Computed values

compound & space group & functional & lattice parameter a [angstrom] & b lattice parameter [angstrom] & length of lattice vector c [angstrom] & density [g/cm³] & average nearest-neighbor distance [angstrom] & β angle of the conventional unit cell [deg] \\
\hline
hafnium tin sulfide (HfSnS₄) & No. 12 & PBE+D3(BJ) & 13.12 & 3.624 & 6.359 & 5.286 & 2.549 & 117.8 \\